DFT results

According to r2SCAN+rVV10, Tl₃AsSe₃ (R3m, rhombohedral) has a computed Eg of 1.0 eV. When it is measured, the band gap is 1.3 eV.